Simulation summary

When LiTaO3 in R3c (LiNbO3 prototype, fully relaxed shear in the (0001)[1-100] slip system) is calculated with DFT (PBEsol), the τ_true(γ = 1.4%) is 1.27 GPa, the τ_true(γ = 3.5%) is 3.04 GPa, the τ_true(γ = 7%) is 5.59 GPa, the τ_true(γ = 10.5%) is 7.49 GPa, the τ_true(γ = 12.2%) is 8.00 GPa and the τ_true(γ = 14%) is 8.20 GPa.